First-principles data

Within r²SCAN+rVV10 on rescaled rev-vdW-DF2 geometries, the F/Mo(111) adlayer (5.8 F atoms per nm²) (remark: the same calculation in rev-vdW-DF2 missed its lab check on pure metals; metastable, as a structure with another adatom moved lies lower) is found to have a mean adsorption energy per F atom (F taken from gaseous HF minus ½ H2, negative if exothermic) of -1.78 eV.
a layer of atomic F on the Si-terminated tetragonal MoSi2(112) surface (9.7 F atoms per nm²) was studied in RPBE on rescaled rev-vdW-DF2 geometries (remark: the same calculation in rev-vdW-DF2 missed its lab check on pure metals), where its mean adsorption energy per F atom (F taken from gaseous HF minus ½ H2, negative if exothermic) equals -0.93 eV.
Within rev-vdW-DF2, the F/Cu(100) adlayer (10.2 F atoms per nm²) (remark: this method missed its lab check on pure metals) is found to have a mean adsorption energy per F atom (F taken from gaseous HF minus ½ H2, negative if exothermic) of -0.22 eV.
a layer of atomic F on the Ni-terminated δ-Ni2Si(100) surface (b < a < c, 5.7 × 10¹⁴ cm⁻² F) was studied in rev-vdW-DF2 (remark: this method missed its lab check on pure metals; the clean slab may be magnetic), where its mean adsorption energy per F atom (F taken from gaseous HF minus ½ H2, negative if exothermic) equals -0.78 eV.